Q: What does SevenNet-l3i5 (machine-learned potential) give for Hg2 In3 Li3 Te8 (space group P4̄, tetragonal) (remark: without LO-TO splitting)?
A: The ω_max(Γ) is 319 cm-1.

Q: What does GGA-PBEsol give for CdB2SiO6 (space group R-3) (remark: without LO-TO splitting)?
A: The ω_max(Γ) is 1243 cm-1.